* SF6 + bare siloxane-terminated α-quartz SiO2(0001) system, 0.70 intact molecules per nm²: r²SCAN+rVV10 E_def,surf 0.00 eV, ΔE_def of the adsorbate 0.00 eV, E_int between the deformed adsorbate and surface -0.24 eV, dispersion component of the adsorption energy from the nonlocal correlation functional -0.18 eV